formula; system; theory; remark; result
a Ga dangling bond (backed by three N) near the interface of SiO2 on GaN(1-100); 0.7 Å into the GaN from interface 2; HSE; "one site in one model; one charge is only metastable; this method failed its lab check on Si and SiC"; "trap energy ET − EV for the 0/-1 transition, with respect to the GaN valence band 3.79 eV; thermodynamic transition level (0/-1), energy below the conduction band edge of GaN -0.58 eV; ε(0/-1) − E_VBM, a-SiO₂ 5.06 eV; trap depth below the conduction band of amorphous SiO₂, 0/-1 transition 2.42 eV"
N vacancy close to the GaN(0001)/Al₂O₃ interface; d = 3.5 Å from interface 2 into GaN, (0001̄) N-face of GaN abutting Al₂O₃, NN: 4 Ga; r²SCAN; "one site in one model; a metastable level in HSE06; not converged with the cell's size; the same calculation in HSE06 missed its lab check"; trap energy ET − EV for the +3/+2 transition, with respect to the GaN valence band 0.13 eV